Within rev-vdW-DF2, Ti(NH₃)I* → Ti(NH₃)* + I* on N/Ti-terminated TiN(100) is found to have a TS Ti···I distance (bond cleavage) of 3.85 Å, a transition-state imaginary-mode wavenumber with immobile slab atoms, sign dropped of 33 cm⁻¹, a transition-state net Bader charge of the adsorbate of 0.09 e and a ZPE correction to Ea,fwd of -0.01 eV. Within rev-vdW-DF2, I loss from TiI₄* to give TiI₃* and I* on Si-terminated C49-TiSi₂(021) (a axis shortest, b axis longest) (remark: the saddle has no imaginary mode on a rigid slab; the surface itself rearranges; it probably has a faster way to split) is found to have a TS Ti···I distance (bond cleavage) of 3.59 Å, a transition-state net Bader charge of the adsorbate of -0.39 e and a ZPE correction to Ea,fwd of -0.02 eV.